Calculated properties

OH-covered amorphous HfO₂ (6.7 nm⁻²) at a HCl coverage of 6.7 nm⁻² (1.20 nm² cell) was studied in r2SCAN+rVV10 (remark: a rebuilt layer, which a real surface needn't reach; one patch of a glass that a learned potential made), where its q_H from Bader charge analysis, averaged over added H with 1 O in the first coordination shell equals 0.63 e and its mean H-O bond length for added hydrogen bonded to 1 O equals 0.985 Å.
An O atom (neighbours Zn at 1.95 Å (which has 4 O), Ga at 2.03 Å (5 O), In at 2.15 Å (3 O), In at 2.15 Å (6 O); 3.32 Å from the defect) at an O vacancy (charge +1; the missing O was bonded to 1 In, 1 Ga and 2 Zn; nearest metals In at 1.7 Å, Ga at 2.0 Å, Zn at 2.3 Å, Zn at 2.6 Å and Ga at 3.5 Å) in amorphous InGaZnO₄ cooled from the melt at 3 K/ps was studied in r²SCAN (remark: not checked against measurements; a learned potential made the glass; this form is never the stable one in HSE06), where its isotropic ¹⁷O hyperfine constant a_iso equals -20.4 MHz, its ¹⁷O HFC tensor principal value of least magnitude equals -11.6 MHz, its ¹⁷O hyperfine tensor eigenvalue of second-largest magnitude equals -11.7 MHz and its largest-magnitude ¹⁷O A-tensor principal component equals -37.9 MHz.
gaseous NbO2(OH) (name: hydroxodioxoniobium) was studied in B2GP-PLYP-D3(BJ)//ωB97X-D3(BJ) (remark: not checked against measurements; spin-contaminated), where its vertical ionization potential equals 10.91 eV.
Within collision-limit rate theory on CCSD(T)//ωB97X-D3(BJ), In(CH₃)₃ + Al(C₂H₅)₃ → In(C₂H₅)(CH₃)₂ + Al(C₂H₅)₂(CH₃) (gas-phase ligand exchange) (remark: not checked against measurements; no saddle was found, and the real rate may be far lower) is found to have an upper-bound log₁₀[k∞(100 °C)/(cm³ molec⁻¹ s⁻¹)] of -9.6, an upper-bound log₁₀[k∞(200 °C)/(cm³ molec⁻¹ s⁻¹)] of -9.5, an upper-bound log₁₀[k∞(300 °C)/(cm³ molec⁻¹ s⁻¹)] of -9.5 and an upper-bound log₁₀[k∞(400 °C)/(cm³ molec⁻¹ s⁻¹)] of -9.5.
Within HSE06-D3(BJ)//r2SCAN+rVV10, the reaction O-H* + HfCl4 → O-HfCl3* + HCl at a full inhibitor layer of acetic acid (bound by AcOH + OH* → C2H3O2* + H2O; 3.9 per nm²), less one molecule per cell, on a-Ta₂O₅ slab with 4.7 surface OH per nm² (1.27 nm² cell) (remark: not checked against measurements; one patch of a glass that a learned potential made; the slab has a lower form) is found to have a ΔE‡ relative to the separated reactants of -1.69 eV, an activation barrier from the adsorbed state of 0.46 eV and a ΔETS = ETS(with inhibitor) − ETS(without inhibitor), best site on each surface of -0.13 eV.
Within optB88-vdW//r2SCAN+rVV10, the reaction MoF6 → MoF5* + F* on clean Co(0001) (0.84 nm² cell) (remark: not checked against measurements; other bonds change too) is found to have an adsorbed-product state energy with respect to the isolated reactants (with annealing of the surface) of -1.59 eV.
Within r2SCAN+rVV10, tetragonal (P42/nmc) Hf0.5Zr0.5O2 with Ti on 18.8% of the cation sites (stress-free, one quasi-random Hf13Zr13Ti6O64 cell) (remark: the tetragonal cell is distorted, and is tetragonal only on average; the cell is held, and may deform if free) is found to have an effective infrared-active mode frequency of 214 cm⁻¹.
the L12 Al3Sc(111) / 7 atomic planes of N-terminated rock-salt TaN(111) / L12 Al3Sc(111) junction (listed from the bottom up, matched at 4:13:4 surface cells, strained by up to 2.1%, each crystal's close-packed rows turned from the last one's by 14° then 14°, the two leads aligned) was studied in PBEsol + Landauer transport (remark: the same calculation in r2SCAN missed its lab check on sharp joins of pure metals; an idealized interface), where its ASR (area-specific resistance) equals 9.21 fΩ m², its mean reflection coefficient for electrons equals 83.2 % and its specific Landauer conductance (per unit area) equals 0.09029 ×10¹⁵ S/m².
Within transition-state theory on RPBE//r2SCAN+rVV10, the reaction PH2C(CH3)3(g) → PHC(CH3)3* + H* (dissociative adsorption) at neighbouring atoms of two dimers in one row (bare Si and bare Si) on clean Si(001)-(2×1) surface (2.36 nm² cell) (remark: r2SCAN+rVV10 missed its lab check on barriers; the path was followed in a higher electronic state) is found to have a log10 k (s⁻¹) for barrier crossing from the adsorbed state, 400 °C of 10.2, a log10 k (s⁻¹) for barrier crossing from the adsorbed state, 600 °C of 10.9, a log10 k (s⁻¹) for barrier crossing from the adsorbed state, 800 °C of 11.3 and a log10 k (s⁻¹) for barrier crossing from the adsorbed state, 1000 °C of 11.6.
Within r2SCAN+rVV10//rev-vdW-DF2, the reaction Ru(C6H6)(chd)(g) + 12 HCOOH(g) → Ru(s) + 24 CO(g) + 19 H2(g) (chd: 1,3-cyclohexadiene) (remark: this method missed its lab check, putting depositions too far uphill) is found to have an electronic energy change of the reaction, ΔE of 31.23 eV, a Gibbs free energy of reaction at 200 °C and 1 bar partial pressure of each gas of 6.21 eV, a Gibbs free energy of reaction at 300 °C and 1 bar partial pressure of each gas of 2.03 eV and a Gibbs free energy of reaction at 400 °C and 1 bar partial pressure of each gas of -2.17 eV.
Within LAK on r2SCAN geometries, an In atom (neighbours O at 2.08, 2.11 and 2.14 Å; nearest metal In at 3.39 Å; 2.0 Å from the defect) with the most spin in its sphere at an O vacancy (charge +1; the missing O was bonded to 3 In; nearest metals In at 2.0 Å, In at 2.1 Å, In at 2.9 Å, In at 3.2 Å and In at 3.7 Å) in non-crystalline In-Zn oxide of metal composition In:Zn = 2:1 (remark: not checked against measurements; a learned potential made the glass; it may ionize in a larger cell; the isotropic part lacks core polarization; this form is never the stable one in HSE06) is found to have an isotropic hyperfine interaction with the indium-115 nucleus of 4058 MHz, a principal value of A(¹¹⁵In) with the smallest magnitude of 3986 MHz, an intermediate-magnitude principal value of the ¹¹⁵In hyperfine tensor of 3992 MHz and a principal hyperfine parameter Aii of ¹¹⁵In (largest in magnitude) of 4197 MHz.
The initial uptake of (2,4-dimethylpentadienyl)(ethylcyclopentadienyl)ruthenium after the inhibitor butanal (100 Pa; a layer with a one-molecule gap in each cell wherever it stays) on bare Ru(0001) versus amorphous SiO2 with 4.1 OH per nm² (precursor at 10 Pa) was studied in transition-state theory on r2SCAN+rVV10 (no better than guessing on published processes) (remark: this method missed its lab check on sticking probabilities; first steps on ideal surfaces, not a film's selectivity; one patch of a glass that a learned potential made; the limits are for a further step that takes 1 s or no time; the slab has a lower form; this approach missed its lab check on selectivity; uptake on Ru(0001) may be too high; uptake on SiO2 is rough), where its lower estimate of log10 of the relative uptake rate, Ru(0001) vs. SiO₂, at T = 150 °C equals -1.2 and its upper limit of log10 of the uptake rate on Ru(0001) over that on SiO₂ at 150 °C equals 6.5.